First-principles data

Calculations on the (110) surface of TaRu2Fe [Fm-3m] (4.3 Å film) with DFT-r2SCAN yield an E_vac − E_F of 4.5 eV.

Calculations on the (10-10) surface of Ta2Fe3Ga [P63/mmc] (12.5 Å film) with DFT-r2SCAN yield an E_vac − E_F of 4.4 eV.

With DFT-HSE06, we obtain for the Pd7Ti (1 0 0) surface [#139] (5.8 Å slab) an E_vac − E_F of 4.7 eV.

With DFT-HSE06, we obtain for the Ag2PdSc3 (1 1 0) surface [#123] (9.4 Å slab) an E_vac − E_F of 3.5 eV.

With DFT-HSE06, we obtain for the (10-11) surface of Zr6Mn7 [R-3m] (12.5 Å film) an E_vac − E_F of 3.3 eV.

Calculations on the Ni7Fe2 (0001) surface [#162] (18.1 Å slab) with BEEF-vdW yield an E_vac − E_F of 5.1 eV.

With HISS, we obtain for the Au2InSb (1 1 0) surface [#123] (11.2 Å slab) (remark: doubtful) an E_vac − E_F of 4.5 eV.

With DFT-PBEsol, we obtain for the Cu2NiPd3 (1 1 0) surface [#123] (4.1 Å slab) an E_vac − E_F of 5.1 eV.